{"formula": "threefold vacancy beside Sc in HfO2 at Δμ(O) = −1 eV", "xc": "VASP (HSE06 single points, Freysoldt)", "thermal ionisation energy of the first trapped electron [eV]": 1.75, "relaxation energy of the first added electron [eV]": 1.19, "effective correlation energy U [eV]": 0.645, "E_B [eV]": 0.917}